Computed values

| compound | system | functional | remark | result |
|---|---|---|---|---|
| solution-phase oxidation by HO<sub>2</sub>⁻ of the Si–Ge linkage in SiH<sub>2</sub>(GeH<sub>3</sub>)–GeH<sub>3</sub> (a cluster mimicking SiGe, with water as solvent) | stepwise oxidation mechanism, 6 additional explicit waters, etchant concentration 1 mol/L | LC-ωPBE-D3(BJ)/SMD//B3LYP-D4 | this method missed its lab check; the change with temperature is unreliable; ωB97M-V's barriers for Ge and SiGe are far above those from measured etch rates | log10 of the Eyring rate per bond in s⁻¹ (80 °C, 1 mol/L of etchant) -1.4 |
| H-terminated Si(100)-(2×1) (initially one H per dimer atom) with 3.4 H atoms per nm² replaced by Br | recoil ejection of SiBr from the surface, individual trajectory after a 19.03 eV surface-normal kick toward the vacuum on SiBr as a whole, linked to the slab by 3 Si–Si bonds, its Si located 2.07 Å below the uppermost atom, 1.18 nm² cell at 0 K | r²SCAN molecular dynamics | - | gain in potential energy (at 9.03 fs) 0.93 eV; gain in potential energy (at 18.41 fs) 2.67 eV; gain in potential energy (at 28.05 fs) 4.40 eV; gain in potential energy (at 38.02 fs) 5.59 eV; gain in potential energy (at 50.13 fs) 6.62 eV; gain in potential energy (at 60.99 fs) 7.48 eV |
| amorphous InGaZnO4 with 6.9 OH per nm² | reaction O-H* + HfCp(NMe2)3 → O-Hf(C5H5)(NMe2)2* + HNMe2 (first ligand exchange), 1.16 nm² cell | r²SCAN+rVV10 | this method missed its lab check on barriers; a barrierless path may exist; a higher saddle may lie on the way; one patch of a glass that a learned potential made | activation barrier (from the adsorbed state) 1.21 eV; transition-state energy (relative to the separated reactants) -1.40 eV; reverse barrier (from the adsorbed products) 0.92 eV; overall barrier (largest rise from any state to a later one, desorption included) 1.21 eV |
| amorphous indium-gallium oxide (1:2 In:Ga) | Ga atom (neighbours O at 1.81, 1.95 and 1.96 Å; H at 1.54 Å; nearest metal Ga at 3.11 Å; 1.54 Å from the defect) at an O vacancy holding one H (charge -1; as H on metal; the missing O was bonded to 3 Ga; nearest metals Ga at 1.9 Å, Ga at 2.2 Å, Ga at 2.5 Å, Ga at 2.5 Å and Ga at 2.9 Å) | r²SCAN ΔSCF | not checked against measurements; a learned potential made the glass; metals trap two of the electrons, and in HSE06 such forms are almost never as stable as charge +1; includes a lasting rearrangement of the glass; without the cell's charged background, about 0.2 eV higher per unit of positive charge | core-level Ga 2p binding-energy shift (relative to its element's mean in the defect-free film) -0.21 eV |
| clean (111) surface of rhodium | band of the Rh-C stretch of C bonded to Ni, O and Rh (mixed with the skeletal bend at Ni bonded to three C and three Rh; one mode per cell) at the reacting site after the step Ni(CO)4 → Ni(CO)3* + CO*, 1.0 nm² surface cell | r²SCAN+rVV10 | such values missed their lab check in r2SCAN+rVV10; the product may have lower forms | harmonic wavenumber 451 cm-1 |
| gas-phase ligand exchange Ru(CH3)Cp(CO)2 + Al(CH3)3 → Ru(CH3)2(CO)2 + Al(CH3)2Cp | - | PW6B95-D3(BJ)//ωB97X-D3(BJ) | not checked against measurements | transition-state enthalpy at 298 K (relative to the separated reactants, singlet path, step 1 of 2) 94.6 kJ/mol |
| amorphous Ga2O3 | O atom (bonded to 3 Ga; 2.86 Å from the defect) at an O vacancy (charge +2; the missing O was bonded to 3 Ga; nearest metals Ga at 2.4 Å, Ga at 2.5 Å, Ga at 2.7 Å, Ga at 3.1 Å and Ga at 3.7 Å) | LAK on r²SCAN geometries | such values missed their lab check; a learned potential made the glass; includes a lasting rearrangement of the glass | quadrupole coupling C_Q of ¹⁷O 5.94 MHz |
| gaseous SiMe3(OPh) | name: trimethyl(phenoxy)silane | binary-encounter-Bethe (BEB) theory on G0W0 levels//ωB97X-D3(BJ) | not checked against measurements | total electron-impact ionization cross section at 10 eV 0.366 Å²; total electron-impact ionization cross section at 12 eV 1.34 Å²; total electron-impact ionization cross section at 15 eV 4.06 Å²; total electron-impact ionization cross section at 20 eV 10.4 Å²; total electron-impact ionization cross section at 30 eV 19.5 Å²; total electron-impact ionization cross section at 50 eV 26.9 Å² |